With r2SCAN, we obtain for a nanosheet of rhombohedral SnGeO3 in R-3, rhombohedral (layer count 1) an ionization energy of 5.91 eV.

Calculations on a neutral Ru-site vacancy (site 1 of 2) in orthorhombic Ru2WNbO8 in Pmmm, orthorhombic (simulation box of 36 atoms) with r2SCAN yield a mean outward shift of the defect site's first shell of neighbours of 0.152 Å and a largest shift of a host atom of 0.209 Å.

Calculations on a neutral Ni-on-Si antisite (next to 3 Co and 1 Ni) in Hf2CoNiSi2 in R3m (24-atom cell) with r2SCAN+rVV10 yield a density of states within about 0.4 eV of the Fermi level of 0.570 states/eV per atom, a spin polarisation near the Fermi level of -13.58 %, a net spin moment of the cell of 2.557 μB and a largest spin moment on one atom of 0.880 μB.

With BEEF-vdW, we obtain for hexagonal Al3CuTi2 in P6_3/mmc, hexagonal a density of states within about 0.4 eV of the Fermi level of 0.749 states/eV per atom, a spin polarisation near the Fermi level of -14.12 % and a largest spin moment on one atom of 0.436 μB.

With HSE06, we obtain for the neutral Ga self-interstitial in tetragonal Ga5ZnSc in P4/mmm, tetragonal (pure-element reservoirs, 28-atom supercell) (remark: doubtful: it includes the strain energy of another functional's geometry) a formation energy of 0.94 eV.

Calculations on F substituting for N (site 1 of 2) in Zr3CN2 in P-6m2 (1 in 12) with HSE12s (remark: doubtful: the average over energy may be far from the value at the Fermi level itself, and can even change the other way) yield a density of states within about 0.4 eV of the Fermi level of 0.220 states/eV per atom.

Calculations on La6CSb2 in Fm-3m with MACE-MPA-0 (machine-learned potential) (remark: without LO-TO splitting) yield a highest zone-center phonon frequency of 238 cm-1.

With PBEsol, we obtain for tetragonal Zn2AuMg3 in P4/mmm, tetragonal a formation energy of -0.25 eV/atom.

Calculations on a (100)-oriented surface of orthorhombic CuY3O in Cmcm, orthorhombic (7.1 Å thick film) with r2SCAN+D3(BJ)-ATM yield a work function of 2.83 eV.

With GAM, we obtain for orthorhombic LaCaSi2 in Cmcm, orthorhombic a density of states within about 0.2 eV of the Fermi level of 0.655 states/eV per atom.

Calculations on the (101) surface of Nb5Al3 in I4/mcm (4.5 Å film) with r2SCAN yield a surface energy of 2.13 J/m2.

With TM, we obtain for a film with its surfaces parallel to the (001) planes of Pd4Cr (thickness ≈ 8 Å) (remark: not the ground state) a calculated band gap of 0.00 eV.

Calculations on a neutral Si vacancy (site 1 of 5) in Sn3Si5C2Ge6 in P1 (32-atom cell, from the pure elements) with rev-vdW-DF2 (remark: doubtful: it includes the strain energy of another functional's geometry) yield a formation energy of 0.43 eV.

Calculations on orthorhombic ScTeI in Pmmn, orthorhombic with r2SCAN+D3(BJ) (remark: doubtful) yield a mean electron effective mass of 0.96 m_e.

With TASK, we obtain for a (11-20)-oriented surface of trigonal Nb2Ta2CN3 in P-3m1, trigonal (7.7 Å thick film) a density of states within about 0.2 eV of the Fermi level of 0.383 states/eV per atom.

Calculations on a neutral Se vacancy (site 6 of 7) in Ta4MoS3Se7 in R3m (45-atom cell) with HSE06+D3(BJ) yield a density of states within about 0.4 eV of the Fermi level of 0.405 states/eV per atom.

Calculations on Ta at the Ti position (site 3 of 3) in rhombohedral Ti3NbHfC5 in R3m, rhombohedral (1 in every 12 substituted) with PBEsol yield a density of states within about 0.4 eV of the Fermi level of 0.240 states/eV per atom.

With SevenNet-0 (machine-learned potential), we obtain for a (11-20)-oriented surface of trigonal Ni4PdCo in P3m1, trigonal (7.6 Å thick film) a surface energy of 1.77 J/m2.

With vdW-DF2, we obtain for a (100)-oriented surface of tetragonal CuFrF3 in I4/mcm, tetragonal (9.9 Å thick film) (remark: doubtful) a work function of 6.54 eV.

With r2SCAN, we obtain for Ni at the Co position in tetragonal Al5Cu2CoRu2 in P4mm, tetragonal (1 in every 4 substituted) a lattice constant a of 2.973 Å, a lattice constant c of 14.51 Å, a mean distance from the doped site to its 14 nearest neighbours of 2.699 Å and a change in volume per atom of 0.221 %.

With r2SCAN, we obtain for a neutral Pt vacancy (site 3 of 4) in Pt4Cu2Al9 in P3m1 (45-atom cell) a density of states within about 0.4 eV of the Fermi level of 0.203 states/eV per atom.

Calculations on a neutral La-site vacancy in rhombohedral NiLa2Ba2Te2O12 in R-3, rhombohedral (pure-element reservoirs, 38-atom supercell) with r2SCAN+rVV10 (remark: doubtful: it includes the strain energy of another functional's geometry) yield a formation energy of 14.35 eV.

With PBEsol, we obtain for a (100)-oriented surface of orthorhombic CoZr2Sc in Pnma, orthorhombic (12.3 Å thick film) a work function of 3.62 eV.

Calculations on orthorhombic Hf3Y2La2 in Amm2, orthorhombic with PBEsol yield a density of states within about 0.4 eV of the Fermi level of 1.368 states/eV per atom and an energy of mixing from Y4Hf3 and La4Hf3 in the I4/mmm structure of 11.07 meV/atom.

With r2SCAN, we obtain for tetragonal Zr4Mg5 in I4/mmm, tetragonal a lattice constant a of 9.814 Å, a lattice constant c of 4.255 Å, a density of 3.942 g/cm³, a mean distance to the nearest neighbour of 3.095 Å and a shortest distance between two atoms of 3.083 Å.

Calculations on a neutral Al-on-Co antisite in TiCoAl4 in Amm2 (36-atom cell, from the pure elements) with r2SCAN yield a formation energy of 0.54 eV.

With r2SCAN, we obtain for a (010)-oriented surface of monoclinic CuBSSe in Cc, monoclinic (3.6 Å thick film) a surface energy of 0.22 J/m2.

With HISS, we obtain for InTi2N MAX phase a calculated band gap of 0.00 eV. In experiments on it, the band gap is 0 eV (Cr2AlC type, a metal, no gap).

Calculations on a (100)-oriented surface of orthorhombic V5Si in Cmmm, orthorhombic (4.1 Å thick film) with r2SCAN yield a density of states within about 0.2 eV of the Fermi level of 1.228 states/eV per atom.

With MS0, we obtain for Pd at the Cu position (13-fold site) in hexagonal Cu7Ni2 in P-62m, hexagonal (dopant: Pd, 7.14%) a density of states within about 0.4 eV of the Fermi level of 0.628 states/eV per atom.

With PBEsol, we obtain for a (0001)-oriented surface of rhombohedral Al4Cu2Fe in R-3m, rhombohedral (6.6 Å thick film) a work function of 4.42 eV.

Calculations on a neutral Al-on-Ni antisite defect (next to 3 Al, 4 Hf and 4 Ni) in trigonal Al2CuNi3Hf2 in P3m1, trigonal (simulation box of 32 atoms) with HSE06 yield a density of states within about 0.4 eV of the Fermi level of 0.352 states/eV per atom.